Computed values

H diffusion along the (10-12)[1-210] symmetric tilt grain boundary in hcp Ru by r2SCAN meta-GGA (remark: this method missed its lab check) -> activation enthalpy of diffusion in the [1-210] direction, including any defect formation enthalpy 0.29 eV, activation enthalpy of diffusion in the [10-1-1] direction, including any defect formation enthalpy 0.76 eV, activation energy in the easiest direction minus the bulk value -0.23 eV, activation energy in the easiest direction minus the bulk value, plus the segregation energy -0.32 eV
migration of Cl atoms through the bulk copper lattice by rev-vdW-DF2 (remark: the same calculation in r2SCAN missed its lab check) -> Qd, including any defect formation 1.38 eV
Pd diffusion along the Σ11 symmetric tilt grain boundary of fcc Rh with boundary plane (113) and tilt axis [1-10] by r2SCAN meta-GGA (remark: this method missed its lab check) -> activation enthalpy of diffusion in the [1-10] direction, including any defect formation enthalpy 2.42 eV, activation enthalpy of diffusion in the [33-2] direction, including any defect formation enthalpy 3.34 eV, activation energy in the easiest direction minus the bulk value -1.15 eV, activation energy in the easiest direction minus the bulk value, plus the segregation energy -1.31 eV
migration of N atoms through the bulk iridium lattice by DFT (PBEsol) (remark: the same calculation in r2SCAN missed its lab check) -> Qd, including any defect formation 2.11 eV
grain boundary diffusion of H along the Σ3(111)[1-10] symmetric tilt boundary of fcc Al by DFT (PBEsol) (remark: the same calculation in r2SCAN missed its lab check) -> activation enthalpy of diffusion in the [1-10] direction, including any defect formation enthalpy 0.20 eV, activation enthalpy of diffusion in the [11-2] direction, including any defect formation enthalpy 0.20 eV, activation energy in the easiest direction minus the bulk value 0.03 eV, activation energy in the easiest direction minus the bulk value, plus the segregation energy -0.02 eV
Si diffusion along the Σ13 (510)[001] symmetric tilt grain boundary in bcc W by RPBE (remark: the same calculation in r2SCAN missed its lab check; may depend on the cell's width) -> activation enthalpy of diffusion in the [1-50] direction, including any defect formation enthalpy 4.90 eV, activation energy in the easiest direction minus the bulk value -1.33 eV, activation energy in the easiest direction minus the bulk value, plus the segregation energy -3.22 eV